Calculated properties

ordered Ta<sub>0.5</sub>Nb<sub>0.5</sub>Co<sub>3</sub> in P-6m2, hexagonal, [11-20] axis strained uniaxially by -0.75%; rSCAN; density of states within about 0.2 eV of the Fermi level 0.856 states/eV per atom
Cd3Hg2Se5 in I-4m2; hybrid DFT (HSE06); calculated smallest direct gap 0.791 eV
Ti<sub>2</sub>Ta<sub>2</sub>NbCo<sub>5</sub> in P4/mmm, tetragonal, under biaxial strain of -3% in the (110) plane; DFT-PBE; volume 13 Å³/atom
TaSbO5 in Pm, +0.8% biaxial strain in the (100) plane; HSE06@PBE; calculated smallest direct gap 3.779 eV